Simulation summary

r2SCAN meta-GGA run on MnCr2VSe6 (R-3) finished: ΔHf = -0.85 eV/atom
DFT (PBE) run on ScTiN2 (I41/amd) finished: ΔHf = -1.79 eV/atom
r2SCAN meta-GGA run on URh2Ge2 (P4/nmm), no spin finished: ΔHf = -0.54 eV/atom
r2SCAN meta-GGA run on MgCaLi (No. 63) finished: ΔHf = -0.08 eV/atom
r2SCAN+U run on K2Co3V2O10H2 (No. 12) finished: ΔHf = -1.88 eV/atom
DFT (PBE) run on Si2H3 (No. 64) finished: ΔHf = 0.01 eV/atom
r2SCAN meta-GGA run on ScBa2KTe4 (No. 65) finished: ΔHf = -1.73 eV/atom
r2SCAN+U+rVV10 run on Ca2Mn(AsO4)2·2H2O (P21/c) finished: ΔHf = -1.97 eV/atom
HSEsol run on GaLi5Se4 (No. 111) finished: ΔHf = -1.22 eV/atom
r2SCAN+D4 run on As4S4N2H6 (No. 1) finished: ΔHf = -0.24 eV/atom
r2SCAN+rVV10 run on AuRbBr2 (No. 62) finished: ΔHf = -1.04 eV/atom
r2SCAN+U+rVV10 run on VTlHBr2 (No. 63) finished: ΔHf = -0.70 eV/atom
r2SCAN meta-GGA run on TiCrTe2 (No. 164) finished: ΔHf = -0.54 eV/atom
r2SCAN meta-GGA run on Ba2SrPb2O7 (Pca21) finished: ΔHf = -2.10 eV/atom
DFT (PBEsol) run on LaAcF6 (P21/m) finished: ΔHf = -4.18 eV/atom
r2SCAN+rVV10 run on niningerite (MgS) finished: ΔHf = -1.70 eV/atom [measured: formation enthalpy = -346 kJ/mol, or -1.793 eV/atom (298.15 K)]
r2SCAN meta-GGA run on RhBiSe (No. 198) finished: ΔHf = -0.48 eV/atom
r2SCAN meta-GGA run on ThIr2B2 (I4/mmm) finished: ΔHf = -0.75 eV/atom
r2SCANh run on WLaN3 (No. 33) finished: ΔHf = -1.20 eV/atom
r2SCAN meta-GGA run on Ni3ZrH4 (No. 31) finished: ΔHf = -0.26 eV/atom
r2SCANh run on CaLi2As2 (No. 139) finished: ΔHf = -0.96 eV/atom
r2SCAN meta-GGA run on W15Pd3In2 (P4/mmm) finished: ΔHf = -0.04 eV/atom
r2SCAN meta-GGA run on FeCr4VS8 (P2/m) finished: ΔHf = -1.01 eV/atom
r2SCAN+U run on Ni3Li4F12 (No. 148) finished: ΔHf = -2.48 eV/atom